## structurally rearranged, initially clean (001) face of monoclinic ZrO2 that has adsorbed 8.4 HCl molecules per square nanometer, 1.07 nm² surface cell
HSE06//r²SCAN+rVV10 results
remark: a rebuilt layer, which a real surface needn't reach
shift of the vacuum level from the unmodified surface (against the potential deep in the slab): 1.00 eV

## monoclinic hafnium oxide [#14], F–Nb complex (F_O–Nb_Hf), charge -1, spin 1/2, on the O site with 3 Hf at a mean 2.08 Å, about C1 symmetry, nucleus: Nb with 6 O at 2.10 to 2.28 Å and 1 F at 2.24 Å, part of the defect and with the most spin
DD-PBE0 on HSE06 geometries results
remark: transition-metal guests' couplings missed their lab check; this charge is never the stable one; much of the isotropic part may be the PAW potential's error; the PAW potential put a test molecule's isotropic part far off; the orbital term is left out, and may be large
isotropic ⁹³Nb hyperfine coupling a: -386 MHz